Calculated properties

## MgPt3(SO4)6 (R3)
r²SCAN results
u_rms of O along c at 298 K: 0.119 Å
square root of the mean-square displacement (MSD) of O along an axis normal to c at 298 K: 0.111 Å

## AlVW2O8 (P2/c)
r²SCAN+U results
W a-axis RMS displacement at 298 K: 0.050 Å
root mean square displacement (RMSD) of W along the crystallographic b axis at 298 K: 0.052 Å
u_rms of W along c at 298 K: 0.051 Å
O a-axis RMS displacement at 298 K: 0.066 Å
root mean square displacement (RMSD) of O along the crystallographic b axis at 298 K: 0.069 Å
u_rms of O along c at 298 K: 0.069 Å

## monoclinic cesium bisulfate
r²SCAN results
S a-axis RMS displacement at 298 K: 0.140 Å
root mean square displacement (RMSD) of S along the crystallographic b axis at 298 K: 0.143 Å
u_rms of S along c at 298 K: 0.148 Å
O a-axis RMS displacement at 298 K: 0.181 Å
root mean square displacement (RMSD) of O along the crystallographic b axis at 298 K: 0.193 Å
u_rms of O along c at 298 K: 0.194 Å

## K2Zr(IO3)6 (R-3)
r²SCAN results
u_rms of K along c at 298 K: 0.149 Å
square root of the mean-square displacement (MSD) of K along an axis normal to c at 298 K: 0.150 Å
u_rms of Zr along c at 298 K: 0.100 Å
square root of the mean-square displacement (MSD) of Zr along an axis normal to c at 298 K: 0.096 Å
u_rms of I along c at 298 K: 0.102 Å
square root of the mean-square displacement (MSD) of I along an axis normal to c at 298 K: 0.101 Å

## MgCdSn2P4 (I-4)
r²SCAN+rVV10 results
u_rms of Mg along c at 298 K: 0.116 Å
square root of the mean-square displacement (MSD) of Mg along an axis normal to c at 298 K: 0.111 Å
u_rms of Cd along c at 298 K: 0.122 Å
square root of the mean-square displacement (MSD) of Cd along an axis normal to c at 298 K: 0.117 Å
u_rms of Sn along c at 298 K: 0.094 Å
square root of the mean-square displacement (MSD) of Sn along an axis normal to c at 298 K: 0.097 Å

## KClO4 (Pnma)
r²SCAN results
K a-axis RMS displacement at 298 K: 0.151 Å
root mean square displacement (RMSD) of K along the crystallographic b axis at 298 K: 0.192 Å
u_rms of K along c at 298 K: 0.162 Å
Cl a-axis RMS displacement at 298 K: 0.139 Å
root mean square displacement (RMSD) of Cl along the crystallographic b axis at 298 K: 0.152 Å
u_rms of Cl along c at 298 K: 0.132 Å

## Ca2ZnAsP (Cmc2_1)
r²SCAN results
Ca a-axis RMS displacement at 298 K: 0.093 Å
root mean square displacement (RMSD) of Ca along the crystallographic b axis at 298 K: 0.102 Å
u_rms of Ca along c at 298 K: 0.104 Å
Zn a-axis RMS displacement at 298 K: 0.088 Å
root mean square displacement (RMSD) of Zn along the crystallographic b axis at 298 K: 0.104 Å
u_rms of Zn along c at 298 K: 0.112 Å

## MgBeSe2 (I-42d)
r²SCAN results
u_rms of Mg along c at 298 K: 0.115 Å
square root of the mean-square displacement (MSD) of Mg along an axis normal to c at 298 K: 0.104 Å
u_rms of Be along c at 298 K: 0.103 Å
square root of the mean-square displacement (MSD) of Be along an axis normal to c at 298 K: 0.103 Å
u_rms of Se along c at 298 K: 0.095 Å
square root of the mean-square displacement (MSD) of Se along an axis normal to c at 298 K: 0.090 Å

## Ba3Sc2O5F2 (I4/mmm)
r²SCAN results
u_rms of Ba along c at 298 K: 0.084 Å
square root of the mean-square displacement (MSD) of Ba along an axis normal to c at 298 K: 0.087 Å
u_rms of Sc along c at 298 K: 0.075 Å
square root of the mean-square displacement (MSD) of Sc along an axis normal to c at 298 K: 0.065 Å
u_rms of O along c at 298 K: 0.111 Å
square root of the mean-square displacement (MSD) of O along an axis normal to c at 298 K: 0.088 Å

## CoMnWO6 (P-31c)
r²SCAN+U results
u_rms of Co along c at 298 K: 0.077 Å
square root of the mean-square displacement (MSD) of Co along an axis normal to c at 298 K: 0.072 Å
u_rms of Mn along c at 298 K: 0.068 Å
square root of the mean-square displacement (MSD) of Mn along an axis normal to c at 298 K: 0.057 Å
u_rms of W along c at 298 K: 0.070 Å
square root of the mean-square displacement (MSD) of W along an axis normal to c at 298 K: 0.057 Å

## Ba4MgSi2N6 (Fddd)
r²SCAN results
Si a-axis RMS displacement at 298 K: 0.071 Å
root mean square displacement (RMSD) of Si along the crystallographic b axis at 298 K: 0.081 Å
u_rms of Si along c at 298 K: 0.076 Å
N a-axis RMS displacement at 298 K: 0.085 Å
root mean square displacement (RMSD) of N along the crystallographic b axis at 298 K: 0.115 Å
u_rms of N along c at 298 K: 0.109 Å

## Sm3RuO7 (Amm2)
r²SCAN results
Sm a-axis RMS displacement at 298 K: 0.067 Å
root mean square displacement (RMSD) of Sm along the crystallographic b axis at 298 K: 0.068 Å
u_rms of Sm along c at 298 K: 0.098 Å
Ru a-axis RMS displacement at 298 K: 0.052 Å
root mean square displacement (RMSD) of Ru along the crystallographic b axis at 298 K: 0.053 Å
u_rms of Ru along c at 298 K: 0.081 Å